compound, case, theory, remark, result
"SiO₂(101) (α-cristobalite, single SiOH: 4.9 nm⁻²)", "C atom (in a molecule with no bond to the surface; bonded to 2 H, O and C; one of 2 alike) of intact adsorbed SiHMe(OEt)2, θ = 0.61 nm⁻²", r2SCAN+rVV10, -, shortest C-H bond distance 1.09 angstrom; max. C-H bond distance 1.10 angstrom; d(C–O) 1.45 angstrom; length of the C–C bond 1.51 angstrom; vertical distance above the highest heavy atom of the adsorbate-free surface 1.9 angstrom
unterminated 4H-SiC(112̄0) surface, "C atom (in C2H5S; bonded to 2 H, C and S) of reacted EtSH (split into C2H5S (on Si) and H (on C)), θ = 0.93 nm⁻²", r2SCAN+rVV10, other products may be lower, shortest C-H bond distance 1.09 angstrom; max. C-H bond distance 1.10 angstrom; length of the C–C bond 1.52 angstrom; d(C–S) 1.83 angstrom; vertical distance above the highest heavy atom of the adsorbate-free surface 2.3 angstrom
clean NiSi(010) surface (indexed in Pnma with b as the shortest axis), "C atom (bonded to 3 H and N; C-N 1.48 Å; one of 2 alike) of intact adsorbed Ta(NMe2)5, θ = 0.44 nm⁻²", r2SCAN+rVV10, "the thin slab distorts; the surface is metastable, as it has a lower form; at best metastable, as a reacted form is lower", shortest C-H bond distance 1.09 angstrom; max. C-H bond distance 1.10 angstrom; vertical distance above the highest heavy atom of the adsorbate-free surface 3.0 angstrom
TiN(100) (clean surface), "C atom (in C2H6N; bonded to 3 H and N; one of 2 alike) of the adsorbed product of the step W(NtBu)2(NMe2)2 → W(NtBu)2(NMe2)* + NMe2*, θ = 0.86 nm⁻²", r2SCAN+rVV10, the product may have lower forms, shortest C-H bond distance 1.09 angstrom; max. C-H bond distance 1.11 angstrom; d(C–N) 1.44 angstrom; vertical distance above the highest heavy atom of the adsorbate-free surface 3.0 angstrom